r2SCAN ΔSCF on HSE06 geometries gives an Al atom (bonded to 3 O at 1.78 to 1.83 Å and 1 Al at 2.66 Å; 1.5 Å from the defect's centre; 4.7 Å into the amorphous Al2O3 from the interface) at an O vacancy (charge 0; 5.1 Å into the amorphous Al2O3 from the interface) in a stack of amorphous HfO2 on an amorphous Al2O3 substrate (remark: atoms' shifts narrowly missed their lab check; one small model of the interface; the frozen core made Al's shifts 12% off in test molecules) an Al 2p core-level shift relative to the same atom in the defect-free structure of -0.97 eV. HISS gives a Ge dangling bond (backed by three Ge) near the interface of HfO2 on Ge(001) (0.7 Å into the Ge from interface 2, the lower (001) face of Ge against HfO2, total charge 0, reaction: Ge-H + H′2 → Ge-H′ + HH′) (remark: one path at one site in one model; an end point may not be fully relaxed; the path dips below its start; not checked against measurements) a reaction energy ΔE_r (E_FS − E_IS) of 0.00 eV. RPBE gives HfN (Fm-3m) (in tension along [110], other stresses relaxed) a true stress at 15% elongation of 34.6 GPa and a true stress at 17.5% elongation of 37.0 GPa. r2SCAN+rVV10 predicts that zinc blende ZnO co-doped with 16.7% Na and 16.7% In on the cation sites (σ = 0, single SQS configuration, Zn32Na8In8O48) has a cell volume divided by the number of cation sites of 25.58 Å^3. RPBE//r2SCAN+rVV10 gives the reaction ZrI* + 3 F* → Zr vacancy + ZrF3I(g) at a top Zr atom (originally bonded to 6 F) on amorphous form of ZrF4 (surface area of 1.39 nm² per cell) (remark: not checked against measurements; one site of one small amorphous model) a ΔE_des of the etch product of 1.20 eV. PBE0-D3(BJ)//ωB97X-D3(BJ) gives the gas-phase ion-pair formation e⁻ + AlMe2(NC4H8) → AlMe(NC4H8)⁺ + CH3⁻ + e⁻ (ligand: pyrrolidino) (remark: not checked against measurements) a thermodynamic energy threshold E_thr at 0 K of 9.69 eV. RPBE predicts that a single Ta adatom on Ti(0001) under 3% of biaxial tension (remark: the same calculation in r2SCAN+rVV10 missed its lab check on metal adatoms; functionals disagree on its spin) has an adatom binding energy relative to the free atom (negative = bound) of -5.427 eV. RPBE//rev-vdW-DF2 gives the reaction Ni(CH2CHCH2)2* + H* → Ni(CH2CHCH2)* + CH3CHCH2* on Ni-terminated δ-Ni2Si(100) (axes b < a < c) precovered with 7.6 H per nm² (in-plane cell area 1.05 nm²) (remark: the layer rearranges into a higher form than its reference, and a lower one may exist; it binds differently on the clean surface) a change in transition-state energy from the clean surface, with both energies relative to the gas of 0.77 eV. r2SCAN+rVV10 predicts that the reaction Si-O + H2S → Si-SH + H-O of one molecule with one Si-O bond in vitreous Si2N2O (one representative site, d(Si–O) = 1.64 Å, ∠Si–O–Si = 114°, attacked Si bound to 1 O + 3 N, leaving O to 2 Si) (remark: this method missed its lab check on reaction energies; a learned potential made the glass; other bonds change too; the attacked bond doesn't fully break) has a free energy change of the reaction at 25 °C with every gaseous species at 1 bar of 3.36 eV, a free energy change of the reaction at 400 °C with every gaseous species at 1 bar of 4.05 eV and a free energy change of the reaction at 900 °C with every gaseous species at 1 bar of 4.95 eV. HSE06 ΔSCF on r2SCAN+rVV10 geometries gives a C atom (in a molecule with no bond to the surface; bonded to 3 C and Ru; one of 2 alike) of intact adsorbed Ru(EtCp)2 on hydroxylated monoclinic HfO2(-111), with 2.3 terminal OH and 2.3 bridging OH per nm² (coverage 0.76 per nm²) (remark: not checked against measurements) a core-level C 1s binding-energy shift (relative to C bonded to 3 C and Ru in gaseous Ru(EtCp)2) of -0.22 eV. r2SCAN-D4//ωB97X-D3(BJ) gives the gas-phase reaction W(NH2)2Cl4 + NH3 → W(NH2)3Cl3 + HCl (remark: the same calculation in ωB97M-V missed its lab check on activation energies) a singlet TS enthalpy at 298 K with respect to the isolated reactants (step 2 of 2) of -4.9 kJ mol⁻¹. rev-vdW-DF2 gives the CoCl adsorbate on the CoAl(110) slab with mixed Al–Co termination and a pre-existing adlayer of 5.5 C2H5 units per nm² (in-plane cell area 0.91 nm²) (remark: the program warned about an electronic state; the search may have missed a lower arrangement of the layer) a net adsorbate charge (Bader partitioning of the electron density) of -0.93 e, a work function change upon adsorption, ΔΦ of -0.15 eV and a maximum harmonic vibrational wavenumber of the adsorbate of 351 cm⁻¹. ωB97M-V/C-PCM//B3LYP-D4 gives the Sc(OH)2(H2O)-NHSc(OH)2(H2O) + H2O2(aq) Sc-N bond-cleavage step without O-O scission, on a cluster model of ScN (1 M etchant, 3 more waters treated explicitly, bond from the metal to the incoming group forms first) (remark: this method missed its lab check; the metal has fewer neighbors than in many solids, so may react far more easily than its film; the metal may hold too few waters; ωB97M-V's barriers on metals are below measured ones; forms with a further bridge, which can be much lower, were left out) a Gibbs free energy barrier at 25 °C (largest rise from the reactants or any preceding minimum, including off-path minima) of 56.5 kJ mol⁻¹ and a log10 of the pseudo-first-order Eyring rate constant per bond in s⁻¹ at 25 °C and 1 mol/L etchant of 2.9. PBEsol on r2SCAN geometries predicts that Sn migration by the vacancy mechanism in Zr (P63/mmc) (on Zr's site, paired with a vacancy of Zr) (remark: not checked against measurements) has a migration barrier within the (001) plane of 0.93 eV, an upper bound on the barrier to 3D long-range migration, E_m of 1.06 eV, a maximum saddle-point energy of the dopant-moving jumps, with the lowest dopant–vacancy pair as zero of 0.93 eV and a binding energy of the solute–vacancy pair (positive values mean binding) of 0.08 eV. r2SCAN+rVV10 predicts that an unsupported 6-cation-layer HfO2 (-111) slab cleaved from the monoclinic P21/c phase (2 H2O per side, doping 2 La_Hf and 1 V_O per 44 Å² cell, dopants in the cation layer under the surface one) (remark: not checked against measurements; sensitive to the arrangement of H; the k-mesh can miss a band edge) has an IP (surface near the dopants) of 6.13 eV, an ionization energy at the surface far from the dopants of 6.46 eV, an electron affinity χ on the dopant side of 1.70 eV, a χ (surface far from the dopants) of 2.03 eV and a calculated energy gap (counting any surface states) of 4.43 eV. r2SCAN+rVV10 predicts that initially bare hexagonal La2O3(0001), after adsorbing 11.6 HCl per nm² (1.20 nm² cell) (remark: a rebuilt layer, which a real surface needn't reach; from a provisional projection) has an average ICOHP of the Cl-La bonds for added Cl coordinated to 2 La of -2.52 eV and a mean ICOBI per Cl–La bond, added Cl with 2 La neighbours of 0.40.